Computed values

PBEsol run on bare Ru(0001), band of the bend of CH bonded to two C and Ru (mixed with the C-C stretch of CH bonded to two C and Ru; the highest in wavenumber of 7 such; one mode per cell) at the reacting site after the step C5H5* → C5H4* + H* (earlier: Cp is adsorbed alone), 1.0 nm² cell (remark: not checked against measurements; the product may have lower forms) finished: out-of-plane IR intensity per cell = 0.0 km/mol
r2SCAN run on monoclinic HfO2 [P21/c], vacancy of O next to a vacancy of O, on the O site with 4 Hf neighbours at a mean 2.20 Å and the O site with 3 Hf neighbours at a mean 2.08 Å, net spin 0 μB at charge +2 and 1 μB at charge +1, in a metastable form at charge +2 (remark: the pair isn't bound at some charges; this method missed its lab check) finished: (1+/2+) thermodynamic transition level above the valence band edge = 2.82 eV, (1+/2+) thermodynamic transition level below the conduction band edge = 1.76 eV